Relaxed structures from a DFT study of an As vacancy near the interface of Al2O3 on Ga-terminated GaAs(001)

They can include metastable forms and reference structures, such as a clean host or a free molecule. Learned potentials proposed many of the starting structures, and made any amorphous part.

A periodic cell (Al56As47Ga56H2O95, charge -1), relaxed in HSE06:
256
Lattice="11.3358 0 0 0 11.3358 0 -0.0466 0.1965 31.2178" pbc="T T T"
O 1.767 4.057 0.234
Ga 8.689 8.67 0.178
Ga 2.578 8.799 0.242
Ga 8.176 2.714 0.272
Ga 5.817 5.463 0.35
Ga 0.152 11.231 0.351
Ga 5.269 0.438 0.495
Ga 2.876 2.877 0.999
As 9.829 4.255 1.403
As 1.275 7.12 1.487
As 7.091 7.222 1.514
As 4.116 10.018 1.722
As 9.924 10.015 1.771
As 6.981 1.41 1.878
As 1.365 1.3 1.958
As 4.396 4.397 1.991
Ga 11.227 2.924 3.029
Ga 8.474 5.679 2.969
Ga 5.633 8.571 3.032
Ga 2.712 5.811 3.062
Ga -0.003 8.493 3.103
Ga 8.459 11.327 3.226
Ga 2.813 11.302 3.347
Ga 5.723 2.899 3.368
As 9.855 1.508 4.536
As 1.351 4.304 4.467
As 9.862 7.087 4.471
As 4.185 7.191 4.482
As 7.165 4.334 4.626
As 7.01 9.919 4.571
As 4.25 1.436 4.677
As 1.371 9.874 4.654
Ga 5.609 5.746 5.898
Ga 11.284 5.704 5.918
Ga 11.26 0.049 5.957
Ga 2.761 2.892 5.96
Ga 8.456 8.492 5.96
Ga 8.473 2.814 6.082
Ga 2.878 8.549 6.071
Ga 5.664 11.351 6.105
As 4.21 4.315 7.336
As 1.366 1.449 7.378
As 9.908 4.285 7.378
As 1.373 7.113 7.354
As 6.992 7.117 7.363
As 9.827 9.985 7.37
As 7.121 1.342 7.566
As 4.331 9.899 7.558
Ga 8.46 5.716 8.733
Ga 11.273 8.558 8.733
Ga 5.661 2.914 8.764
Ga 11.289 2.876 8.803
Ga 2.776 5.71 8.767
Ga 2.777 11.334 8.8
Ga 5.819 8.496 9.101
Ga 8.472 11.139 9.175
As 9.708 7.291 10.121
As 4.145 1.549 10.15
As 9.899 1.496 10.245
As 1.3 4.379 10.161
As 7.005 4.367 10.215
As 4.119 7.123 10.212
As 1.302 10.001 10.231
Ga 7.841 9 10.666
Ga 11.194 5.872 11.527
Ga 8.424 2.912 11.584
Ga 2.692 2.975 11.592
Ga 2.719 8.564 11.622
Ga 11.234 0.077 11.732
Ga 5.601 5.835 11.658
Ga 5.395 0.353 11.828
As 7.03 7.472 12.826
As 9.864 4.375 12.918
As 9.697 9.883 12.864
As 4.133 4.369 12.962
As 4.206 10.004 13.034
As 7.043 1.515 13.129
As 1.36 1.555 13.063
As 1.273 7.164 13.051
Ga 8.448 5.925 14.123
Ga 2.859 0.198 14.447
Ga 5.477 3.003 14.423
Ga 11.254 3.028 14.426
Ga 2.745 5.74 14.432
Ga 11.202 8.682 14.407
Ga 8.495 11.27 14.444
Ga 5.598 8.598 14.53
As 7.006 4.539 15.522
As 1.535 9.986 15.749
As 9.849 1.521 15.776
As 9.815 7.096 15.797
As 4.001 7.239 15.86
As 4.122 1.667 15.994
As 1.342 4.345 15.952
As 7.087 9.983 16.057
Ga 8.206 2.949 16.858
Ga 0.208 0.23 16.959
Ga 5.613 5.862 17.018
Ga 5.822 0.413 17.211
Ga 0.139 6.011 17.304
Ga 8.192 8.058 17.323
Ga 2.372 2.75 17.589
Ga 2.643 8.6 17.643
O 6.983 1.821 17.866
O 0.897 7.701 17.9
H 5.029 4.789 18.022
O 6.657 7.19 17.95
O 1.284 1.263 18.177
O 8.695 3.714 18.447
O 11.165 10.438 18.422
O 4.301 8.402 18.647
O 4.803 11.232 18.683
Al 11.099 8.729 18.795
O 11.242 5.103 18.912
O 9.42 8.04 18.851
O 2.821 3.903 19
O 2.316 10.006 19.203
Al 7.546 2.464 19.472
Al 5.811 7.633 19.531
Al 1.12 11.313 19.532
Al 10.02 3.898 19.667
Al 4.009 9.761 19.777
Al 5.216 0.794 20.095
O 6.38 3.796 20.074
Al 4.38 4.057 20.072
Al 1.371 4.769 20.107
O 4.926 6.072 20.224
O 6.926 0.763 20.304
O 9.13 2.321 20.294
O 0.334 3.19 20.341
O 1.884 6.603 20.283
O 7.343 6.926 20.396
O 6.069 9.314 20.454
Al 8.88 7.712 20.565
O -0.024 8.608 20.577
O 4.354 2.237 20.678
Al 7.219 5.217 20.802
O 10.897 11.297 20.774
O 9.034 4.924 20.858
O 1.855 0.904 20.989
Al 3.469 6.703 21.036
O 8.738 9.388 21.109
O 3.826 8.456 21.161
Al 7.331 10.517 21.201
O 4.281 11.028 21.173
Al 9.732 1.141 21.341
O 3.091 4.664 21.276
Al 0.572 7.086 21.398
O 0.297 5.311 21.638
Al 10.407 9.813 21.581
Al 0.895 2.224 21.655
Al 3.391 1.192 21.805
O 9.884 7.153 22.042
O 8.563 0.263 22.224
Al 5.029 9.278 22.231
Al 9.985 5.279 22.38
O 6.752 5.215 22.524
O 10.763 1.865 22.606
O 2.158 2.75 22.812
O 6.476 10.337 22.843
O 3.55 6.564 22.911
Al 2.985 4.484 23.029
O 1.054 7.693 23.006
O 6.04 7.882 23.037
O 6.672 2.121 23.271
O 9.016 3.867 23.312
Al 5.389 6.196 23.326
O 10.752 9.695 23.316
O 3.984 0.865 23.448
Al 7.226 3.807 23.509
O 4.631 4.384 23.624
O 3.729 9.415 23.592
Al 7.663 0.353 23.755
Al 10.653 7.63 23.814
Al 2.651 7.93 23.781
Al 9.837 2.467 23.99
O 10.632 5.834 24.015
Al 7.135 8.871 24.089
O 1.488 0.686 24.268
Al 5.335 1.621 24.278
Al 3.082 10.902 24.442
Al 0.381 10.665 24.468
Al 1.535 2.573 24.602
O 2.03 4.442 24.552
O 8.248 10.194 24.571
O 8.775 7.816 24.684
O 8.768 1.397 24.833
O 11.157 3.092 24.945
O 1.768 9.69 25.001
O 5.308 6.291 25.079
O 6.425 0.501 25.209
O 6.821 4.217 25.161
Al 5.013 4.461 25.409
Al 10.872 4.811 25.386
O 4.678 2.651 25.517
O 2.326 7.186 25.458
Al 9.483 9.379 25.503
O 11.025 8.175 25.557
O 6.118 8.958 25.626
O 10.615 10.77 25.825
O 3.993 11.399 25.92
Al 2.247 5.464 26.008
Al 1.337 8.466 26.217
O 9.397 5.13 26.323
Al 5.863 7.333 26.344
Al 7.801 1.142 26.414
O 2.023 2.294 26.365
Al 5.652 10.528 26.369
Al 8.968 7.095 26.501
Al 3.701 1.727 26.597
O 3.758 4.875 26.636
Al 7.612 4.567 26.721
O 0.627 5.234 26.722
O 7.347 6.504 26.819
O 7.923 2.771 27.034
O 8.889 8.904 27.099
O 4.627 7.235 27.592
Al 10.542 11.071 27.556
O 6.694 11.479 27.604
O 2.085 9.013 27.74
O 9.083 0.675 27.79
Al 0.861 2.286 27.769
O 6.046 4.526 27.789
O 4.822 9.841 27.835
O 0.697 0.544 28.022
O 10.675 3.153 27.982
O 9.954 6.908 27.989
Al 10.407 5.165 28.09
O 4.346 1.665 28.212
Al 4.507 5.538 28.263
Al 9.015 2.641 28.42
Al 3.741 8.537 28.381
O 11.014 9.688 28.514
O 8.615 4.505 28.719
Al 9.665 8.534 28.772
Al 4.823 11.305 28.772
Al 1.425 10.339 28.926
O 1.868 2.826 29.105
O 3.015 5.381 29.086
Al 7.696 11.437 29.216
Al 6.942 4.835 29.287
O 3.019 11.283 29.282
Al 3.135 1.705 29.535
O 0.098 5.32 29.582
O 5.669 5.99 29.749
O 8.433 9.826 29.721
Al 1.718 4.561 29.785
O 8.297 1.83 29.868
O 3.501 8.484 30.052
O 6.01 11.433 30.073
H 10.794 0.951 30.438
O 9.794 7.701 30.466
O 1.186 10.128 30.708
O 6.927 4.199 30.918
O 3.94 1.94 31.055
Ga 10.866 6.232 31.151

A periodic cell (Al56As47Ga56H2O95, charge -2, net moment 1 μB), relaxed in HSE06:
256
Lattice="11.3358 0 0 0 11.3358 0 -0.0466 0.1965 31.2178" pbc="T T T"
O 1.738 4.102 0.221
Ga 8.643 8.706 0.16
Ga 2.545 8.836 0.243
Ga 8.145 2.754 0.276
Ga 5.784 5.504 0.338
Ga 0.109 11.268 0.33
Ga 5.237 0.481 0.503
Ga 2.84 2.916 0.987
As 9.785 4.309 1.406
As 1.225 7.169 1.489
As 7.038 7.281 1.492
As 4.065 10.068 1.726
As 9.858 10.072 1.744
As 1.31 1.351 1.929
As 6.933 1.478 1.891
As 4.346 4.451 1.969
Ga 11.187 2.972 3.028
Ga 8.424 5.761 2.958
Ga 5.581 8.619 3.034
Ga 2.668 5.857 3.062
Ga 11.248 8.547 3.083
Ga 8.413 0.051 3.226
Ga 2.738 0.02 3.339
Ga 5.67 2.985 3.376
As 9.806 1.574 4.533
As 1.296 4.364 4.466
As 4.129 7.241 4.482
As 9.8 7.151 4.489
As 4.179 1.507 4.638
As 7.099 4.469 4.612
As 1.246 9.941 4.62
As 6.972 9.962 4.561
Ga 11.229 5.762 5.937
Ga 5.597 0.074 6.042
Ga 11.169 0.101 6.003
Ga 2.707 2.952 5.962
Ga 8.437 2.964 6.017
Ga 5.566 5.857 5.975
Ga 2.731 8.587 5.995
Ga 8.398 8.557 6.009
As 4.16 4.37 7.334
As 1.302 1.512 7.367
As 7.025 1.529 7.399
As 9.845 4.375 7.413
As 1.302 7.167 7.38
As 4.131 9.993 7.388
As 6.929 7.257 7.483
As 9.729 10.049 7.459
Ga 2.78 0.136 8.804
Ga 5.528 2.899 8.79
Ga 11.25 2.926 8.81
Ga 2.735 5.738 8.777
Ga 8.376 5.77 8.822
Ga 11.243 8.634 8.806
Ga 8.29 0.114 9.03
Ga 5.508 8.712 9.006
As 4.376 1.301 10.221
As 9.889 1.505 10.243
As 1.384 4.289 10.175
As 7.017 4.279 10.22
As 4.114 7.12 10.218
As 9.787 7.233 10.209
As 1.397 9.985 10.23
Ga 6.532 10.383 10.578
Ga 2.866 2.786 11.504
Ga -0.014 0.075 11.642
Ga 5.609 5.748 11.592
Ga 11.298 5.764 11.552
Ga 8.38 2.791 11.7
Ga 2.851 8.599 11.732
Ga 8.379 8.692 11.676
As 4.529 10.076 12.804
As 6.925 1.219 12.912
As 4.194 4.258 12.928
As 9.925 4.278 12.913
As 1.455 1.479 13.036
As 1.361 7.104 13.047
As 7 7.195 13.05
As 9.929 9.973 13.085
Ga 8.537 5.719 14.243
Ga 5.604 2.811 14.289
Ga 3.064 11.412 14.3
Ga -0.007 2.936 14.405
Ga 2.795 5.61 14.387
Ga 8.439 11.362 14.438
Ga 0.033 8.566 14.503
Ga 5.557 8.627 14.504
As 7.037 4.361 15.546
As 1.706 9.942 15.739
As 9.939 1.448 15.789
As 9.862 7.037 15.82
As 4.102 7.079 15.798
As 4.173 1.61 15.937
As 1.384 4.283 15.945
As 7.124 9.937 16.045
Ga 0.318 0.162 16.945
Ga 8.273 2.831 16.882
Ga 5.711 5.765 17.029
Ga 5.835 0.354 17.192
Ga 0.175 5.949 17.301
Ga 8.241 8.046 17.326
Ga 2.765 8.372 17.459
Ga 2.429 2.696 17.564
O 7.019 1.743 17.896
O 6.695 7.161 17.942
O 0.98 7.636 17.877
H 5.081 4.747 18.07
O 1.324 1.241 18.186
O 11.186 10.414 18.402
O 8.72 3.659 18.459
O 4.291 8.367 18.631
O 4.802 11.166 18.665
O 9.503 8.017 18.837
Al 11.215 8.706 18.783
O 11.27 5.06 18.919
O 2.849 3.855 18.998
O 2.255 10.014 19.323
Al 7.564 2.426 19.488
Al 5.85 7.622 19.524
Al 1.116 11.322 19.558
Al 10.036 3.864 19.681
Al 3.923 9.719 19.751
Al 5.247 0.718 20.065
O 6.401 3.765 20.091
Al 4.409 3.994 20.062
Al 1.397 4.727 20.1
O 4.983 6.072 20.234
O 6.948 0.716 20.316
O 9.137 2.302 20.332
O 1.91 6.557 20.285
O 0.346 3.161 20.362
O 7.398 6.91 20.378
Al 8.936 7.697 20.537
O 6.115 9.269 20.463
O 4.388 2.171 20.648
O 0.012 8.572 20.577
Al 7.231 5.209 20.798
O 10.912 11.283 20.774
O 9.053 4.903 20.864
O 1.863 0.911 21.032
Al 3.502 6.671 21.02
O 3.835 8.425 21.149
O 8.779 9.368 21.099
Al 7.362 10.479 21.203
O 4.309 10.971 21.169
O 3.144 4.631 21.27
Al 9.75 1.118 21.363
Al 0.604 7.056 21.4
Al 10.448 9.784 21.565
Al 0.911 2.226 21.696
O 0.326 5.284 21.656
Al 3.432 1.129 21.77
O 9.912 7.139 22.039
O 8.577 0.241 22.238
Al 5.038 9.273 22.194
Al 10.003 5.27 22.381
O 6.763 5.213 22.523
O 10.772 1.844 22.634
O 2.137 2.796 22.85
O 6.487 10.321 22.843
O 3.551 6.544 22.905
Al 2.986 4.495 23.031
O 1.068 7.683 23.008
O 6.036 7.876 23.04
O 6.678 2.124 23.271
O 9.025 3.866 23.323
Al 5.396 6.189 23.321
O 10.766 9.692 23.311
O 3.991 0.865 23.432
Al 7.235 3.809 23.511
O 4.635 4.38 23.629
O 3.728 9.416 23.577
Al 7.662 0.353 23.754
Al 10.665 7.63 23.805
Al 2.667 7.924 23.768
Al 9.841 2.467 24.003
O 10.636 5.837 24.02
Al 7.124 8.882 24.082
O 1.494 0.702 24.274
Al 5.332 1.632 24.269
Al 3.082 10.906 24.43
Al 0.384 10.681 24.46
Al 1.535 2.599 24.61
O 2.03 4.473 24.568
O 8.242 10.2 24.58
O 8.774 7.821 24.682
O 8.761 1.403 24.841
O 11.154 3.101 24.964
O 1.768 9.708 24.998
O 5.301 6.296 25.077
O 6.417 0.509 25.206
O 6.819 4.226 25.16
Al 5.01 4.467 25.41
Al 10.871 4.822 25.393
O 4.673 2.655 25.516
O 2.334 7.204 25.46
Al 9.486 9.386 25.491
O 11.027 8.185 25.552
O 6.106 8.971 25.626
O 10.613 10.782 25.816
O 3.985 11.407 25.915
Al 2.244 5.485 26.018
Al 1.338 8.484 26.206
O 9.39 5.145 26.325
Al 5.85 7.346 26.337
Al 7.789 1.157 26.413
O 2.018 2.312 26.371
Al 5.641 10.541 26.37
Al 8.956 7.112 26.493
Al 3.692 1.733 26.593
O 3.755 4.886 26.639
Al 7.604 4.582 26.722
O 0.621 5.253 26.732
O 7.336 6.521 26.817
O 7.909 2.787 27.034
O 8.882 8.922 27.089
Al 10.526 11.09 27.545
O 4.61 7.258 27.585
O 6.678 11.502 27.605
O 2.071 9.035 27.736
O 9.07 0.697 27.788
Al 0.845 2.309 27.765
O 6.033 4.544 27.784
O 4.809 9.86 27.842
O 0.681 0.567 28.014
O 10.658 3.174 27.985
O 9.936 6.929 27.986
Al 10.389 5.188 28.088
O 4.331 1.683 28.21
Al 4.49 5.56 28.255
Al 8.999 2.66 28.422
Al 3.724 8.557 28.382
O 10.996 9.71 28.509
O 8.596 4.527 28.715
Al 9.645 8.558 28.764
Al 4.804 11.326 28.778
Al 1.406 10.362 28.92
O 1.849 2.855 29.1
O 2.988 5.419 29.068
Al 7.673 11.467 29.217
Al 6.923 4.863 29.282
O 2.999 11.308 29.278
Al 3.114 1.731 29.528
O 0.072 5.352 29.579
O 5.646 6.019 29.733
O 8.404 9.854 29.701
Al 1.694 4.597 29.773
O 8.271 1.858 29.869
O 3.47 8.513 30.053
O 5.987 11.463 30.081
H 10.761 0.972 30.399
O 9.759 7.734 30.459
O 1.157 10.165 30.701
O 6.896 4.235 30.912
O 3.912 1.978 31.047
Ga 10.836 6.265 31.15

A periodic cell (Al56As47Ga56H2O95, charge -2, net moment 1 μB), relaxed in HSE06:
256
Lattice="11.3358 0 0 0 11.3358 0 -0.0466 0.1965 31.2178" pbc="T T T"
O 1.762 4.059 0.224
Ga 8.678 8.675 0.173
Ga 2.571 8.802 0.239
Ga 8.171 2.72 0.272
Ga 5.811 5.466 0.349
Ga 0.143 11.233 0.347
Ga 5.265 0.44 0.494
Ga 2.869 2.881 0.996
As 9.825 4.259 1.397
As 1.268 7.121 1.481
As 7.083 7.227 1.507
As 4.112 10.018 1.714
As 9.912 10.019 1.764
As 1.357 1.303 1.948
As 6.977 1.412 1.874
As 4.388 4.399 1.986
Ga 11.222 2.925 3.033
Ga 8.47 5.686 2.966
Ga 5.622 8.568 3.036
Ga 2.704 5.81 3.067
Ga 11.316 8.491 3.096
Ga 8.456 11.333 3.232
Ga 2.807 11.304 3.339
Ga 5.713 2.899 3.365
As 9.855 1.514 4.54
As 1.342 4.306 4.47
As 9.854 7.086 4.472
As 4.176 7.184 4.485
As 7.158 4.34 4.609
As 1.356 9.873 4.629
As 7.005 9.918 4.565
As 4.234 1.442 4.667
Ga 5.604 5.732 5.908
Ga 11.274 5.704 5.936
Ga 11.27 0.047 5.96
Ga 2.752 2.893 5.975
Ga 8.445 8.493 5.971
Ga 8.475 2.845 6.076
Ga 2.836 8.538 6.057
Ga 5.651 11.352 6.09
As 4.206 4.305 7.349
As 1.364 1.447 7.391
As 9.896 4.3 7.403
As 1.354 7.111 7.372
As 6.997 7.092 7.361
As 9.853 9.966 7.357
As 7.1 1.38 7.521
As 4.273 9.912 7.506
Ga 5.63 2.888 8.806
Ga 11.283 2.875 8.82
Ga 2.761 5.696 8.78
Ga 8.482 5.754 8.805
Ga 11.241 8.528 8.797
Ga 2.795 11.358 8.838
Ga 5.716 8.474 8.986
Ga 8.49 11.219 9.054
As 4.249 1.436 10.227
As 1.325 4.338 10.18
As 7.004 4.356 10.222
As 4.104 7.116 10.215
As 9.639 7.367 10.22
As 1.31 9.995 10.238
As 9.89 1.489 10.259
Ga 7.384 9.438 10.571
Ga 11.183 5.882 11.491
Ga 2.755 2.907 11.584
Ga 8.397 2.888 11.624
Ga 5.615 5.846 11.665
Ga 2.741 8.583 11.659
Ga 5.749 11.335 11.654
Ga 11.227 11.386 11.748
As 7.021 7.52 12.807
As 9.855 4.387 12.906
As 9.682 9.871 12.881
As 4.136 4.365 12.954
As 1.266 7.16 13.042
As 4.212 10.04 13.049
As 7.008 1.488 13.14
As 1.354 1.555 13.059
Ga 8.427 5.948 14.098
Ga 2.861 0.202 14.439
Ga 5.483 2.991 14.406
Ga 11.241 3.034 14.412
Ga 2.731 5.728 14.415
Ga 11.209 8.697 14.403
Ga 8.502 11.3 14.44
Ga 5.558 8.588 14.515
As 7.003 4.54 15.514
As 9.854 1.531 15.789
As 9.807 7.104 15.787
As 1.542 9.991 15.757
As 1.329 4.343 15.946
As 3.996 7.203 15.866
As 4.115 1.677 15.994
As 7.076 9.986 16.042
Ga 8.199 2.954 16.853
Ga 0.208 0.234 16.96
Ga 5.62 5.846 17.023
Ga 5.814 0.409 17.198
Ga 0.122 6.011 17.288
Ga 8.183 8.077 17.306
Ga 2.37 2.752 17.576
Ga 2.651 8.564 17.598
O 6.971 1.826 17.872
O 0.896 7.694 17.9
O 6.657 7.19 17.951
H 5.047 4.777 18.054
O 1.28 1.271 18.186
O 11.154 10.448 18.428
O 8.681 3.72 18.452
O 4.293 8.401 18.652
O 4.796 11.22 18.678
O 9.422 8.05 18.846
Al 11.104 8.735 18.784
O 11.233 5.107 18.909
O 2.807 3.909 19.001
O 2.295 10.014 19.223
Al 7.544 2.474 19.467
Al 5.814 7.643 19.522
Al 1.114 11.322 19.529
Al 10.012 3.904 19.663
Al 3.978 9.763 19.767
Al 5.219 0.787 20.078
O 6.379 3.8 20.085
Al 4.381 4.058 20.054
Al 1.367 4.771 20.088
O 4.94 6.088 20.23
O 6.926 0.76 20.306
O 9.124 2.327 20.297
O 0.326 3.197 20.344
O 1.888 6.601 20.278
O 7.35 6.936 20.396
O 6.072 9.312 20.466
Al 8.886 7.723 20.553
O -0.027 8.609 20.573
O 4.355 2.232 20.66
Al 7.214 5.23 20.799
O 10.898 11.306 20.781
O 9.03 4.93 20.86
O 1.852 0.913 20.997
Al 3.473 6.705 21.027
O 8.74 9.396 21.11
O 3.812 8.462 21.166
Al 7.332 10.521 21.199
O 4.284 11.026 21.172
Al 9.731 1.148 21.341
O 3.109 4.67 21.272
Al 0.578 7.091 21.388
O 0.299 5.319 21.637
Al 10.411 9.816 21.573
Al 0.894 2.235 21.655
Al 3.397 1.188 21.788
O 9.882 7.162 22.042
O 8.562 0.272 22.227
Al 5.027 9.29 22.213
Al 9.985 5.29 22.373
O 6.751 5.228 22.525
O 10.761 1.873 22.609
O 2.147 2.772 22.815
O 6.476 10.345 22.846
O 3.549 6.567 22.909
Al 2.984 4.495 23.022
O 1.055 7.702 22.999
O 6.033 7.893 23.037
O 6.671 2.133 23.269
O 9.015 3.879 23.315
Al 5.387 6.206 23.32
O 10.749 9.702 23.313
O 3.98 0.881 23.442
Al 7.225 3.82 23.506
O 4.629 4.389 23.625
O 3.727 9.428 23.589
Al 7.658 0.363 23.751
Al 10.652 7.64 23.802
Al 2.654 7.94 23.767
Al 9.834 2.477 23.988
O 10.631 5.845 24.012
Al 7.127 8.887 24.081
O 1.484 0.7 24.264
Al 5.33 1.637 24.271
Al 3.078 10.914 24.434
Al 0.377 10.678 24.46
Al 1.531 2.588 24.595
O 2.027 4.458 24.551
O 8.242 10.207 24.574
O 8.77 7.827 24.681
O 8.764 1.407 24.832
O 11.154 3.102 24.946
O 1.764 9.706 24.996
O 5.307 6.3 25.075
O 6.418 0.514 25.204
O 6.819 4.227 25.159
Al 5.011 4.471 25.406
Al 10.871 4.822 25.381
O 4.676 2.661 25.518
O 2.326 7.2 25.451
Al 9.481 9.388 25.494
O 11.023 8.184 25.55
O 6.113 8.969 25.623
O 10.612 10.779 25.818
O 3.986 11.409 25.915
Al 2.245 5.478 26.003
Al 1.335 8.478 26.206
O 9.395 5.139 26.32
Al 5.861 7.344 26.338
Al 7.797 1.15 26.409
O 2.02 2.305 26.36
Al 5.646 10.54 26.362
Al 8.966 7.107 26.493
Al 3.696 1.736 26.592
O 3.755 4.888 26.633
Al 7.61 4.576 26.719
O 0.625 5.247 26.719
O 7.345 6.515 26.816
O 7.918 2.779 27.031
O 8.888 8.915 27.093
Al 10.537 11.078 27.549
O 4.625 7.246 27.588
O 6.691 11.488 27.597
O 2.08 9.023 27.732
O 9.079 0.684 27.783
Al 0.856 2.294 27.762
O 6.042 4.535 27.784
O 4.815 9.852 27.829
O 0.692 0.553 28.015
O 10.67 3.161 27.977
O 9.95 6.918 27.983
Al 10.403 5.176 28.084
O 4.34 1.673 28.208
Al 4.503 5.549 28.26
Al 9.01 2.648 28.417
Al 3.735 8.548 28.373
O 11.009 9.696 28.508
O 8.61 4.514 28.713
Al 9.659 8.544 28.769
Al 4.816 11.314 28.769
Al 1.419 10.345 28.922
O 1.863 2.834 29.096
O 3.01 5.392 29.079
Al 7.69 11.445 29.211
Al 6.937 4.84 29.284
O 3.011 11.292 29.275
Al 3.128 1.713 29.531
O 0.093 5.329 29.574
O 5.663 5.995 29.745
O 8.426 9.833 29.712
Al 1.713 4.571 29.778
O 8.29 1.837 29.861
O 3.491 8.493 30.042
O 6.005 11.439 30.067
H 10.786 0.946 30.425
O 9.787 7.709 30.459
O 1.18 10.132 30.701
O 6.919 4.201 30.911
O 3.937 1.944 31.049
Ga 10.86 6.238 31.149
